Computed values

With PBEsol on HSE06 geometries, we obtain for Be_Ga–Be_Ga in wurtzite GaN (No. 186) (charge -1, spin 1/2, about Cs symmetry, nucleus: N with 4 Ga at 1.94 to 1.96 Å, 3.0 Å from the atom with the most spin, mean of 2 alike) a ¹⁴N isotropic hyperfine coupling constant of 3.00 MHz, an axial part b of the ¹⁴N hyperfine interaction (A∥ = a_iso + 2b) of 2.20 MHz, an e²Qq/h (¹⁴N) of -0.14 MHz and a spin density integrated over the atom's Voronoi cell of 0.040 electrons.
With HSE06 hybrid DFT, we obtain for Cd_Al in 2H-AlN (charge +1, spin 1, about C1 symmetry, nucleus: N with 3 Al at 1.85 to 1.90 Å and 1 Cd at 2.11 Å, 3.47 Å from the atom with the most spin) a ¹⁴N isotropic hyperfine coupling constant of 3.59 MHz, an axial part b of the ¹⁴N hyperfine interaction (A∥ = a_iso + 2b) of 7.16 MHz, an e²Qq/h (¹⁴N) of 3.18 MHz, an asymmetry parameter of the electric-field-gradient (EFG) tensor of 0.11, a spin density integrated over the atom's Voronoi cell of 0.304 electrons and an integrated s spin density inside the atomic PAW sphere of 0.007 electrons.
Calculations on O_N–Va_N in c-BN (charge +1, spin 1/2, about Cs symmetry, nucleus: N with 4 B at 1.54 to 1.56 Å, 2.54 Å from the atom with the most spin, mean of 2 alike) with DD-PBE0 on HSE06 geometries (remark: this charge is never the stable one) yield a ¹⁴N isotropic hyperfine coupling constant of 12.6 MHz, an axial part b of the ¹⁴N hyperfine interaction (A∥ = a_iso + 2b) of 1.98 MHz and a spin density integrated over the atom's Voronoi cell of 0.033 electrons.